Simulation summary

We ran r2SCAN+SOC on CaGaB3O7 (space group Cmme) and found that its VB spin splitting is 0.00 meV, its spin-splitting parameter α of the valence band is 0.00 eV Å, its SOC-induced conduction-band spin splitting is 0.00 meV and its conduction band spin splitting parameter αc is 0.00 eV Å.
We ran r2SCAN+SOC on tetragonal CeBiNSe2 (space group P4/nmm, #129) and found that its VB spin splitting is 0.00 meV, its spin-splitting parameter α of the valence band is 0.00 eV Å, its SOC-induced conduction-band spin splitting is 0.00 meV and its conduction band spin splitting parameter αc is 0.00 eV Å.
We ran r2SCAN+SOC on orthorhombic SrYCuSe3 (space group Pnma, #62) and found that its VB spin splitting is 0.00 meV, its spin-splitting parameter α of the valence band is 0.00 eV Å, its SOC-induced conduction-band spin splitting is 0.00 meV and its conduction band spin splitting parameter αc is 0.00 eV Å.
We ran r2SCAN+SOC on monoclinic CaMg3GeN4 (space group Cm, #8) and found that its VB spin splitting is 0.00 meV, its SOC-induced conduction-band spin splitting is 0.00 meV and its conduction band spin splitting parameter αc is 0.05 eV Å.
When monoclinic LiY3Si2O8F2 (space group C2/c, #15) is calculated with r2SCAN+SOC, the VB spin splitting is 0.00 meV, the spin-splitting parameter α of the valence band is 0.00 eV Å, the SOC-induced conduction-band spin splitting is 0.00 meV and the conduction band spin splitting parameter αc is 0.00 eV Å.
We ran r2SCAN+SOC on orthorhombic LiTiON (space group Pmmn, #59) and found that its VB spin splitting is 0.00 meV, its spin-splitting parameter α of the valence band is 0.00 eV Å, its SOC-induced conduction-band spin splitting is 0.00 meV and its conduction band spin splitting parameter αc is 0.00 eV Å.
We ran r2SCAN+SOC on rhombohedral Ca3ScRhO6 (space group R-3c, #167) and found that its VB spin splitting is 0.00 meV, its spin-splitting parameter α of the valence band is 0.00 eV Å, its SOC-induced conduction-band spin splitting is 0.00 meV and its conduction band spin splitting parameter αc is 0.00 eV Å.
When rhombohedral Bi6SnTe10 (space group R-3m, #166) is calculated with r2SCAN+SOC, the VB spin splitting is 0.00 meV, the spin-splitting parameter α of the valence band is 0.00 eV Å, the SOC-induced conduction-band spin splitting is 0.00 meV and the conduction band spin splitting parameter αc is 0.00 eV Å.
When monoclinic Tl2SnSeS (space group P2_1/m, #11) is calculated with r2SCAN+SOC, the VB spin splitting is 0.00 meV, the spin-splitting parameter α of the valence band is 0.00 eV Å, the SOC-induced conduction-band spin splitting is 0.00 meV and the conduction band spin splitting parameter αc is 0.00 eV Å.
We ran r2SCAN+SOC on rhombohedral K2TlScBr6 (space group R3, #146) and found that its VB spin splitting is 3 meV, its SOC-induced conduction-band spin splitting is 13 meV and its conduction band spin splitting parameter αc is 0.17 eV Å.
When monoclinic TlBiF4 (space group P2_1/m, #11) is calculated with r2SCAN+SOC, the VB spin splitting is 0.00 meV, the spin-splitting parameter α of the valence band is 0.00 eV Å, the SOC-induced conduction-band spin splitting is 0.00 meV and the conduction band spin splitting parameter αc is 0.00 eV Å.
When rhombohedral Cs2MgCdBr6 (space group R-3m, #166) is calculated with r2SCAN+SOC, the VB spin splitting is 0.00 meV, the spin-splitting parameter α of the valence band is 0.00 eV Å, the SOC-induced conduction-band spin splitting is 0.00 meV and the conduction band spin splitting parameter αc is 0.00 eV Å.
When monoclinic C14H12BBrN2O2 (space group C2/m, #12) is calculated with r2SCAN+SOC, the VB spin splitting is 0.00 meV, the spin-splitting parameter α of the valence band is 0.00 eV Å, the SOC-induced conduction-band spin splitting is 0.00 meV and the conduction band spin splitting parameter αc is 0.00 eV Å.
We ran r2SCAN+SOC on triclinic Ba3Al2(PO4)4 (space group P-1, #2) and found that its VB spin splitting is 0.00 meV, its spin-splitting parameter α of the valence band is 0.00 eV Å, its SOC-induced conduction-band spin splitting is 0.00 meV and its conduction band spin splitting parameter αc is 0.00 eV Å.
We ran r2SCAN+SOC on SrIn2Se4 (space group Fddd) and found that its VB spin splitting is 0.00 meV, its spin-splitting parameter α of the valence band is 0.00 eV Å, its SOC-induced conduction-band spin splitting is 0.00 meV and its conduction band spin splitting parameter αc is 0.00 eV Å.
We ran r2SCAN+SOC on rhombohedral BaGeF6 (space group R-3m, #166) and found that its VB spin splitting is 0.00 meV, its spin-splitting parameter α of the valence band is 0.00 eV Å, its SOC-induced conduction-band spin splitting is 0.00 meV and its conduction band spin splitting parameter αc is 0.00 eV Å.